the Ba2GeSe4(10-1) surface (space group P21/m, monoclinic) (Ba-terminated, with Se beneath) was studied in r2SCAN+rVV10, where its surface energy equals 0.35 J/m².
Within r2SCAN+rVV10 with HSE06 band edges, a nitrogen-on-selenium substitution in Ba2SSe (space group R-3m, rhombohedral) is found to have an emission width at 300 K (hole capture at charge -1) of 0.44 eV.
A nitrogen-on-oxygen substitution in AlGaO3 (space group R32, rhombohedral) (site 9e at 0.71 0 0.5) was studied in r2SCAN with HSE06 band edges (remark: further charges may be stable), where its transition level above valence band (+3/+2) equals 1.07 eV, its transition level below conduction band (+3/+2) equals 4.96 eV, its transition level above valence band (+2/+1) equals 1.26 eV, its transition level below conduction band (+2/+1) equals 4.76 eV, its transition level above valence band (+1/0) equals 1.31 eV and its transition level below conduction band (+1/0) equals 4.72 eV.
A nitrogen-on-oxygen substitution in Ba2O9P2Te (space group P-1, triclinic) (site 2i at 0.47 0.7 0.81) was studied in r2SCAN with HSE06 band edges, where its transition level above valence band (+1/0) equals 0.98 eV, its transition level below conduction band (+1/0) equals 4.18 eV, its transition level above valence band (0/-1) equals 1.61 eV and its transition level below conduction band (0/-1) equals 3.55 eV.